At the LAK on r²SCAN+rVV10 geometries level, HfS2 (P-3m1) with P on 5.56% of the S sites (1.7×10²¹ cm⁻³) (bulk layered compound, periodic impurities in the neutral charge state, lattice vectors from r2SCAN+rVV10 before doping, SOC off) (remark: not checked against measurements) shows a Fermi level below the valence band edge (undoped host with as many holes in jellium) of 0.268 eV.
According to TASK on r²SCAN geometries, beryllium-doped AlSb (F-43m) with a dopant concentration of 2.7×10²⁰ atoms/cm³ (1.56% of the aluminum replaced) (periodic doping, neutral charge state, lattice vectors held at pristine r2SCAN+rVV10 values, SOC off) (remark: not checked against measurements) has a Fermi level below the valence band edge (undoped host with as many holes in rigid bands) of 0.115 eV and a density of states at the Fermi level (undoped host with as many holes in rigid bands) of 3.5e+21 per eV per cm³.
At the LAK on r²SCAN geometries level, silicon-doped BAs (F-43m) with a dopant concentration of 5.7×10²⁰ atoms/cm³ (1.56% of the arsenic replaced) (neutral dopants in a periodic supercell, undoped r2SCAN lattice parameters, without SOC) (remark: not checked against measurements) shows a Fermi level below the valence band edge (undoped host with as many holes in jellium) of 0.249 eV.
At the LAK on r²SCAN geometries level, zinc-doped SiGe (F-43m) with a dopant concentration of 7.3×10²⁰ atoms/cm³ (3.12% of the germanium replaced) (ordered alloy, periodically repeated neutral dopants, lattice constants fixed at the undoped r2SCAN values, no SOC) (remark: not checked against measurements; the band is ill-defined at some k-points; the Fermi level is uncertain) shows a Fermi level below the valence band edge of 0.391 eV and a Fermi level below the conduction band edge of 1.323 eV.
At the TASK on r²SCAN geometries level, the P-4m2 phase of GaAlAs2 with carbon substituted for 3.12% of its arsenic atoms (6.8×10²⁰ dopants per cm³) (ordered alloy, periodically repeated neutral dopants, lattice constants fixed at the undoped r2SCAN values, no SOC) (remark: not checked against measurements) shows a Fermi level below the valence band edge of 0.183 eV and a Fermi level below the conduction band edge of 2.139 eV.
According to r²SCAN on r²SCAN+rVV10 geometries, Nb-doped 2H-MoTe2 (P63/mmc) with 2% of Mo sites substituted (2.6×10²⁰ cm⁻³) (bulk layered compound, periodic impurities in the neutral charge state, lattice vectors from r2SCAN+rVV10 before doping, SOC off) (remark: not checked against measurements) has a Fermi level below the valence band edge (undoped host with as many holes in rigid bands) of 0.097 eV and a density of states at the Fermi level (undoped host with as many holes in rigid bands) of 5.3e+21 per eV per cm³.
According to LAK on r²SCAN geometries, CdTe (F-43m) with Li on 3.12% of the Cd sites (4.5×10²⁰ cm⁻³) (periodic array of neutral dopants, at the undoped r2SCAN+rVV10 lattice, no spin-orbit coupling) (remark: not checked against measurements) has a Fermi level below the valence band edge (undoped host with as many holes in jellium) of 0.125 eV.
According to DFT (r2SCAN), the P-4m2 phase of Si3Ge with thallium substituted for 2.08% of its silicon atoms (7.5×10²⁰ dopants per cm³) (ordered alloy, charge-neutral dopants repeated periodically, Si_2Ge_2-coordinated site, cell at the pristine-host r2SCAN lattice, site symmetry mm2 (C2v), spin-orbit omitted) (remark: not checked against measurements; another form is close in energy, and other methods may prefer it) has a Fermi level below the valence band edge (undoped host with as many holes in jellium) of 0.284 eV.